According to PBEsol + non-self-consistent spin-orbit coupling on rescaled r²SCAN geometries, a freestanding 3.02 nm thick membrane with (0001) surface orientation, made of MoP (space group No. 187) (19 atomic layers thick, Mo-terminated top and bottom, top side covered with 5.5 ordered H adatoms per nm²) has a Fermi-level DOS normalized per conductor atom of 0.531 states/(eV atom).